Computed values

When free-standing GeO2(001) (α-PbO2-type parent phase, Pbcn, No. 60, thickness of 5 cation layers) (Miller indices referred to a 4.3 × 5.3 × 4.8 Å cell, clean surface) is calculated with r2SCAN+rVV10 (remark: not checked against measurements), the ECoN in cation layer 1 from the surface (mean of both sides) is 4.8, the ECoN in cation layer 2 from the surface (mean of both sides) is 5.9 and the ECoN in cation layer 3 from the surface (mean of both sides) is 5.9.

We ran ωB97M-V//ωB97X-D3(BJ) on the gas-phase dissociation AlF3(CO)⁺ (in loosely held pieces) → AlF2(CO)⁺ + F (remark: not checked against measurements; DFT may falsely share the charge between the ion's pieces) and found that its ΔE of dissociation at 0 K is 1.37 eV.

When interstitial O in amorphous In-Ga-Zn oxide (In:Ga:Zn = 1:1:2) (at a site where it rests at charge 0 as a peroxide ion, with O bonded to Ga at 1.96 Å, Zn at 2.06 Å, and O bonded to Ga at 1.88 Å, Zn at 1.93 Å) is calculated with HSE06 (relaxed in HSE06) (remark: a learned potential made the glass; not checked against measurements, and a related check on crystals missed; the RPA puts such levels lower in energy; one site in one model), the (0/-2) level's depth below the conduction band minimum is 1.42 eV.

We ran r2SCAN with half a core hole on an O atom (neighbours Ga at 1.82 Å (which has 4 O), Zn at 1.91 Å (4 O), In at 2.18 Å (6 O)) in amorphous In-Ga-Zn-O (In:Ga:Zn = 2:1:1) (melt-quench model no. 3, without defects, 1 eV smearing, energy calibration from the experimental ZnO peak position) (remark: such values missed their lab check; a learned potential made the glass) and found that its O K-edge absorption onset at a cross section of 0.25 Mb is 531.86 eV, its intensity-weighted mean energy of the O K-edge absorption (528–548 eV) is 538.76 eV, its E_peak (O K-edge XAS, peak 1 of 4) is 533.8 eV, its O K-edge XAS peak position (peak 2 of 4) is 535.4 eV, its oxygen K-edge NEXAFS peak position (3rd peak out of 4) is 538.3 eV and its position of the 4th of 4 absorption peaks at the O K edge is 546.1 eV.

We ran optB88-vdW//rev-vdW-DF2 on SiCl3CH3* decomposition to CH3* + SiCl3* on an Ni-terminated δ-Ni2Si(100) slab with axes labelled so that b < a < c (remark: not checked against measurements) and found that its ΔrE for separately adsorbed species is -0.18 eV.

When the reaction [C7H5O]* + HfCp(NMe2)3 → NMe2* + [C7H5O]Hf(C5H5)(NMe2)2* (HfCp(NMe2)3 = (cyclopentadienyl)tris(dimethylamido)hafnium) at a full inhibitor layer of benzaldehyde (bound by benzaldehyde → C7H5O* + ½ H2; 2.5 per nm²) on clean (0001) facet of Ru (1.57 nm² periodic slab, gas held at 10 Pa) is calculated with transition-state theory on optB88-vdW//r2SCAN+rVV10 (remark: not checked against measurements; a higher saddle may lie on the way; a surface atom is drawn up, over an unknown barrier; from a constrained structure, not a true saddle; the product can fall back, so it assumes a further step that takes 1 s; with estimated vibrations), the log10 of the net rate per site in s⁻¹ at 150 °C, ignoring competing reactions is -25.5, the log10 of the net rate per site in s⁻¹ at 250 °C, ignoring competing reactions is -24.5 and the log10 of the net rate per site in s⁻¹ at 350 °C, ignoring competing reactions is -23.8.

When the reaction AsH3(g) + H* → AsH2* + H2(g) (exchange with a surface group; the two bonds swap partners) at a surface Si atom on hydrogen-covered silicon (001) 2×1 surface (A = 2.36 nm² per surface cell) is calculated with rev-vdW-DF2//r2SCAN+rVV10 (remark: not checked against measurements), the transition-state energy relative to the adsorbed state is 1.90 eV, the ΔETS with reactants at infinite separation as reference is 1.70 eV, the Eb,rev referenced to the adsorbed products is 2.17 eV and the overall reaction barrier, maximum energy rise from any state to a subsequent state, including product desorption is 1.90 eV.

When an In-for-C substitution in 4H-SiC (polytype 4H, C h-site, defect charge +1, spin 2S = 2, no carrier-phonon scattering, orientational average) is calculated with HSE06 (partly with r2SCAN force constants) + T-matrix and Boltzmann transport (remark: the same calculation in r2SCAN missed its lab check on dopants that give free carriers; the defect's scattering is probably a little low; leaves out scattering by the defect's spin or reorientation; from a small supercell, whose images affect the defect strongly), the phonon thermal conductivity at 300 K and a defect density of 1 × 10¹⁷ cm⁻³ is 467 W/m-K, the phonon thermal conductivity at 300 K and a defect density of 1 × 10¹⁸ cm⁻³ is 438 W/m-K, the phonon contribution to the thermal conductivity at 300 K with 1 × 10¹⁹ defects per cm³ is 311 W/m-K and the κph (T = 300 K, N_def = 1 × 10²⁰ cm⁻³) is 126 W/m-K.

When the gas-phase abstraction MoH2Cp2 + CH3 → MoHCp2 + CH4 is calculated with ωB97X-D3(BJ), the ΔSr(T = 298 K, P = 1 bar) is 1.3 J/(mol K) and the ZPE correction to ΔH_rxn is 14.2 kJ mol⁻¹.

When the Σ19 (116)[1-10] symmetric tilt grain boundary in bcc Nb is calculated with r2SCAN (remark: this method missed its lab check), the EGB is 1.129 J m-2 and the excess volume per area, ΔV/A is 0.09 Å.

When the gas-phase dissociative electron attachment e⁻ + ZrCp(NH2)3 → Zr(NH2)3 + Cp⁻ is calculated with r2SCAN-D4//ωB97X-D3(BJ) (remark: not checked against measurements), the thermochemical onset at 0 K is 2.19 eV.

We ran collision theory for hard spheres 5 Å across on the gas-phase insertion AlH(CH3)2 + SiCl2 → Al(SiHCl2)(CH3)2 (remark: not checked against measurements; no saddle was found, and the real rate may be far lower; may be far slower at low pressure; a second search found a slower path, over a saddle) and found that its log10 of an upper limit on the rate constant (cm³ molecule⁻¹ s⁻¹) at 100 °C in the high-pressure limit is -9.4, its log10 of an upper limit on the rate constant (cm³ molecule⁻¹ s⁻¹) at 200 °C in the high-pressure limit is -9.4, its log10 of an upper limit on the rate constant (cm³ molecule⁻¹ s⁻¹) at 300 °C in the high-pressure limit is -9.3 and its log10 of an upper limit on the rate constant (cm³ molecule⁻¹ s⁻¹) at 400 °C in the high-pressure limit is -9.3.

When a C interstitial defect in cubic LuAl2 (Fd-3m, #227) is calculated with r2SCAN + defect scattering theory (remark: not checked against measurements), the residual resistivity per atomic percent in the dilute limit is 22.9 μΩ cm per at.%.

When the reaction Zr(OiPr)3* + F* → Zr vacancy + ZrF(OiPr)3(g) at a top Zr atom (originally bonded to 6 F) on β-ZrF4(100) (1.54 nm² cell) is calculated with rev-vdW-DF2//r2SCAN+rVV10 (remark: not checked against measurements; a state may be metastable), the E_des of the etch product is 3.03 eV.

When rutile IrO2 is calculated with r2SCAN+SOC (remark: not checked against measurements), the total EPC strength λ is 0.186, the λtr (∥ a) is 0.196, the transport electron-phonon coupling constant λtr along c is 0.190 and the ωln (log-averaged phonon frequency) is 48.4 meV.

When the reaction Si-O + NH3 → Si-NH2 + H-O of one molecule with one Si-O bond in non-crystalline SiO2 of normal mass density from a bond-switching simulation (single typical site: bond length 1.62 Å, Si under attack with 4 O neighbors, departing O with 2 Si neighbors and a bond angle of 157°) is calculated with rev-vdW-DF2 on r2SCAN+rVV10 geometries (remark: not checked against measurements; the glass is a bond-switching model), the ΔE(free molecule + empty glass → pre-reaction complex) is -0.11 eV.

We ran transition-state theory on ωB97M-V//r2SCAN+rVV10 on the reaction O-H* + SiH3Cl → O-SiH2Cl* + H2 on a-Al2O3 (7.2 OH/nm²) (1.11 nm² periodic slab, gas held at 10 Pa) (remark: r2SCAN+rVV10 missed its lab check on sticking probabilities; a higher saddle may lie on the way; includes a surface proton's move; one patch of a glass that a learned potential made; other bonds change too; the slab has a lower form; with estimated vibrations) and found that its log10 of the net rate per site in s⁻¹ at 150 °C, ignoring competing reactions is -3.2, its log10 of the net rate per site in s⁻¹ at 250 °C, ignoring competing reactions is -2.7, its log10 of the net rate per site in s⁻¹ at 350 °C, ignoring competing reactions is -2.3 and its log10 of the net rate per site in s⁻¹ at 450 °C, ignoring competing reactions is -2.0.

When the gas-phase ion-pair formation e⁻ + Ni(dmap) → Ni⁻ + dmap⁺ (rearranged) + e⁻ (dmap: 1-dimethylamino-2-propoxo) is calculated with r2SCAN-D4//ωB97X-D3(BJ) (remark: not checked against measurements; the double hybrid and the other functionals disagree), the thermochemical onset at 0 K is 7.72 eV.

When the gas-phase dissociative electron attachment e⁻ + SiH2=NH → SiHNH⁻ + H (parent molecule: silanimine) is calculated with CCSD(T)//ωB97X-D3(BJ) (remark: not checked against measurements), the thermochemical onset at 0 K is 1.71 eV.

We ran HSE06 (relaxed in HSE06) on a single water molecule introduced into a-In2O3 (remaining whole or reacting to form two -OH groups) (remark: a learned potential made the glass; not checked against measurements, and a related check on crystals missed) and found that its standard deviation over sites beside voids of the energy as two hydroxyls less that as the whole molecule is 0.30 eV.

When an In atom (bonded to 3 Cl, and to Ni of the surface) of intact adsorbed InCl3 on clean (110)-oriented NiAl surface (coverage 1.08 × 10¹⁴ cm⁻²) is calculated with r2SCAN+rVV10, the min. In-Cl bond distance is 2.32 Å, the max. In-Cl bond distance is 2.64 Å, the In–Ni bond length to the surface is 2.45 Å and the height relative to the topmost heavy atom of the surface before adsorption is 2.2 Å.

When the reaction 3 Ir(CH2CHCH2)(CO)3(g) + 15 SiH2I2(g) → Ir3Si5(s) + 10 SiHI3(g) + 3 CH3CHCH2(g) + 9 CO(g) + 17/2 H2(g) is calculated with CCSD(T) with measured sublimation enthalpies and rev-vdW-DF2's formation energy of the solid, the reaction enthalpy ΔH at T = 298 K is -3.99 eV.

We ran CCSD(T)//PBE0-D3(BJ) on the gas-phase reaction ZnH(OMe) → Zn + MeOH (remark: not checked against measurements) and found that its ΔrH(298 K) is 29.7 kJ mol⁻¹.

We ran r2SCAN on a Ga atom (bonded to 4 O at 1.82 to 1.90 Å) in low-density non-crystalline InGaZnO4 (mass density 5.24 g/cm³) (undefected host, quenched structure no. 7) (remark: such values missed their lab check; a learned potential made the glass) and found that its ⁷¹Ga quadrupole coupling C_Q (eQV_zz/h) is 20.0 MHz and its asymmetry parameter of the nuclear quadrupole interaction is 0.66.

When a pseudomorphic Rh overlayer on Ir(111) at 1 ML coverage is calculated with r2SCAN+rVV10 (remark: the added element's arrangement is assumed), the εd − EF of surface-layer Rh is -1.93 eV.

When gaseous WOCl4(SMe2) (name: tetrachloro(dimethyl sulfide)oxotungsten) is calculated with ωB97X-D3(BJ), the zero-point vibrational energy (ZPVE) is 2.387 eV.

We ran r2SCAN on r2SCAN+rVV10 geometries on Pmn21-HfO2 (polar orthorhombic) as a freestanding (011) slab 5 cation layers thick (indexed using lattice constants 3.4 × 5.1 × 3.8 Å, F⁻ addition at the (+) surface and O-to-F exchange at the (−) surface, 1 of each per lateral cell of 43 Å²) (remark: not checked against measurements; it may have no barrier to the lower form; only metastable) and found that its vacuum level difference between the polar faces (positive minus negative) is 0.42 eV.

We ran RPBE//rev-vdW-DF2 on the reaction SiH3I* → SiH2I* + H* on Si/Ti-terminated C54-TiSi2(131) (axes a < b < c) (remark: not checked against measurements) and found that its ΔrE for separately adsorbed species is -0.38 eV.

We ran rev-vdW-DF2 on the H-transfer step from adsorbed CH3CH2CH2C to the Mo(110) surface, CH3CH2CH2C* → CH3CH2CHC* + H* (remark: this method missed its lab check) and found that its activation barrier relative to the adsorbed reactant is 0.38 eV.

We ran CCSD(T)//PBE0-D3(BJ) on the gas-phase reaction Zr(OMe)3(SH) → Zr(OMe)3 + SH (remark: not checked against measurements) and found that its bond strength as the dissociation enthalpy at T = 298 K is 376.9 kJ mol⁻¹.

We ran RPBE + Boltzmann transport with electron-phonon scattering on cubic InMgLi2 (Fm-3m, #225) (remark: the same calculation in r2SCAN missed its lab check on Hall coefficients for a constant mean free path) and found that its initial slope dρ_H/dB of the ordinary Hall resistivity at 295 K (negative if electron-like) is 1.15 ×10⁻¹⁰ m³/C and its μ_Hall (T = 295 K, e-ph scattering only) is 11 cm2/V·s.

We ran ωB97M-V/SMD//B3LYP-D4 on the second transition state in the aqueous cleavage of the Si-O bond of Si(OH)F2-OSiH3 (a cluster model of SiO2) by acetic acid (3 further explicit waters, etchant at 1 mol/L, associative path; at this point: Si-O breaks and 2 H transfers) and found that its Wiberg bond order between the central Si and the leaving O is 0.21, its intrinsic atomic orbital partial charge on the central silicon atom is 2.02 e and its net atomic charge of the leaving O from IAO population analysis is -0.88 e.